DFT (PBEsol) gives Ti4GeSi7 [C2] (-3.6% uniaxial strain along [010]) a density of states within about 0.4 eV of the Fermi energy of 0.352 states/eV per atom, an elastic strain energy of 20.69 meV/atom and a uniaxial tensile stress (negative in compression) of -13.58 GPa.

PBE+D4 gives In2B4N3P3 [Cm] (on the lattice of Ga2B4N3P3) a density of states within about 0.4 eV of the Fermi energy of 0.121 states/eV per atom.

DFT (PBE) gives trigonal Ga2AlN2As [P3m1] a density of states within about 0.4 eV of the Fermi energy of 0.157 states/eV per atom.

r2SCAN meta-GGA predicts that trigonal CuAl5 intermetallic [P-3m1] (uniaxial [0001] strain of -4.5%, laterally clamped) has a density of states within about 0.4 eV of the Fermi energy of 0.324 states/eV per atom, an elastic strain energy of 15.27 meV/atom and a uniaxial tensile stress (negative in compression) of -7.066 GPa.

rev-vdW-DF2 gives trigonal GeGa4Te7 [P-3m1] ([1-100] axis strained uniaxially by -1%) (remark: doubtful) a density of states within about 0.4 eV of the Fermi energy of 0.476 states/eV per atom and an elastic strain energy of 0.283 meV/atom.

DFT (PBEsol) predicts that rhombohedral Co3Ni2Si10 (cobalt nickel silicide) [R-3m] (-3% equibiaxial strain in (11-20)) has a density of states within about 0.4 eV of the Fermi energy of 0.202 states/eV per atom.

PBE+D3(BJ) predicts that Hf5S6Se2Te2 [Cm] (-1% uniaxial strain along [100]) (remark: doubtful) has a density of states within about 0.4 eV of the Fermi energy of 0.128 states/eV per atom.

r2SCAN meta-GGA predicts that tetragonal Ba3Sn2Te7 (barium tin telluride) [I4/mmm] (1 GPa) (remark: doubtful) has a density of states within about 0.4 eV of the Fermi energy of 0.294 states/eV per atom.

r2SCAN meta-GGA gives trigonal molybdenum monocarbide [P3m1] (+3% equibiaxial strain in (0001)) (remark: doubtful: the average over energy may be far from the value at the Fermi level itself, and can even change the other way) a density of states within about 0.4 eV of the Fermi energy of 0.415 states/eV per atom.

DFT (PBE) predicts that tetragonal W3SeO12 [P4mm] (4 GPa) (remark: doubtful) has a density of states within about 0.4 eV of the Fermi energy of 0.084 states/eV per atom.

DFT (PBE) gives rhombohedral IrCo intermetallic [R-3m] (uniaxial [0001] strain of +2.4%, laterally clamped) a density of states within about 0.4 eV of the Fermi energy of 1.291 states/eV per atom and a highest spin magnetic moment among all atomic sites of 1.562 Bohr magnetons.

WC gives trigonal La2ScIn9 intermetallic [P-3m1] (+3% equibiaxial strain in (0001)) a density of states within about 0.4 eV of the Fermi energy of 0.507 states/eV per atom.

RPBE predicts that Mg10AlAs [Amm2] (+2.4% uniaxial strain along [010]) has a density of states within about 0.4 eV of the Fermi energy of 0.385 states/eV per atom.

DFT (PBE) predicts that rhombohedral ZrSn3Te8 (zirconium tin telluride) [R-3m] has a density of states within about 0.4 eV of the Fermi energy of 0.604 states/eV per atom.

DFT (PBE) predicts that cubic Ir3O4 (iridium oxide) [Fd-3m] (constrained to the Co3O4 lattice) has a density of states within about 0.4 eV of the Fermi energy of 0.410 states/eV per atom.

DFT (PBE) predicts that hexagonal LiZnC12 (lithium zinc carbide) [P6/mmm] (-0.8% equibiaxial strain in (11-20)) has a density of states within about 0.4 eV of the Fermi energy of 0.133 states/eV per atom, an elastic strain energy of 1.572 meV/atom and a ⟨σ_∥⟩ (tension positive) of -2.375 GPa.

AM05 gives orthorhombic WGeSi [Amm2] ([010] axis strained uniaxially by -1%) (remark: doubtful) a density of states within about 0.4 eV of the Fermi energy of 0.182 states/eV per atom.

DFT (PBE) gives monoclinic Si8C7Ge [Pm] (+1% equibiaxial strain in (001)) a density of states within about 0.4 eV of the Fermi energy of 0.082 states/eV per atom, an elastic strain energy of 2.718 meV/atom and a ⟨σ_∥⟩ (tension positive) of 4.238 GPa.

DFT-LDA gives tetragonal VGeSi [P4mm] a density of states within about 0.4 eV of the Fermi energy of 0.443 states/eV per atom.

rev-vdW-DF2 gives triclinic Pt2SeTe3 [P1] a density of states within about 0.4 eV of the Fermi energy of 0.356 states/eV per atom.

DFT (PBE) predicts that orthorhombic Y2Ni8GaAl intermetallic [Cmmm] has a density of states within about 0.4 eV of the Fermi energy of 0.666 states/eV per atom.

PBE+D3(BJ) predicts that orthorhombic CdTe5 (cadmium telluride) [Pmna] ([010] axis strained uniaxially by +1%) has a density of states within about 0.4 eV of the Fermi energy of 0.512 states/eV per atom and a uniaxial tensile stress (negative in compression) of 0.715 GPa.

r2SCAN meta-GGA gives monoclinic TaNb2C3 (tantalum niobium carbide) [C2/m] (constrained to the TaNb2N3 lattice) a density of states within about 0.4 eV of the Fermi energy of 0.462 states/eV per atom.

DFT (PBE) predicts that ZrNbTi2O8 [C222] (remark: doubtful: the average over energy may be far from the value at the Fermi level itself, and can even change the other way) has a density of states within about 0.4 eV of the Fermi energy of 0.351 states/eV per atom.